Calculated properties

Sn2Cu3Ag3 in Pm, +1% biaxial strain in the (001) plane | PBE+D3 | density of states within about 0.2 eV of the Fermi level 0.261 states/eV per atom
TaYO4 in P-4m2 | LDA (VWN) | hole mass (harmonic mean over directions) 1.341 m_e
MoTi3N2 in Imm2, -3% biaxial strain in the (001) plane, other dimensions held | DFT (PBE) | density of states within about 0.2 eV of the Fermi level 0.634 states/eV per atom | energy relative to the unstrained cell 40.53 meV/atom | mean in-plane stress, positive in tension -18.93 GPa
CrTaTe4 in P2/m, +2% uniaxial strain along [010], other dimensions held | rev-vdW-DF2 | net magnetic moment 0.4 μB/atom
ordered Cd0.5Hg0.5BeS2 in P3m1, +1.5% uniaxial strain along [0001], other dimensions held | DFT (PBEsol) (remark: doubtful) | mean electronic relative permittivity 6.958
ZnZrO3 in R3c | DFT (PBE) (remark: doubtful) | mean distance from the Zn site to its 6 nearest neighbours 2.211 Å
PbRbI2Br in P4/mmm, at 2 GPa | PET-OMAD-S (machine-learned potential) | lowest optical phonon at the zone centre (negative if imaginary) -33.91 cm⁻¹
WHfO5 in I4mm | PET-OMat-S (machine-learned potential) | volume 20 Å³/atom
CrCuO2 in C2/m, +0.5% biaxial strain in the (001) plane | mBJ (remark: doubtful: the k-points may have missed a band edge, or a crossing of bands) | mean electron effective mass 2.36 m_e
Sr2ZrTiO6 in I4/m | HSEsol | calculated smallest direct gap 4.244 eV
Pt3Co3FeMn in P4mm | DFT (PBE) | net magnetic moment 1.5 μB/atom
Cd4SSe2Te in P3m1, -2% biaxial strain in the (0001) plane | DFT (PBEsol) | lattice constant a 4.245 Å | lattice constant c 14.43 Å | density 5.660 g/cm³ | mean distance to the nearest neighbour 2.602 Å | shortest distance from Se to its first shell of neighbours 2.612 Å | longest distance from Se to its first shell of neighbours 2.642 Å